Simulation summary

NaBeP (P63/mmc) / r2SCAN meta-GGA / formation energy per atom -0.59 eV per atom
H2Si2CO3 (P21) / HSE06 hybrid DFT / net spin moment 0.00 μB per atom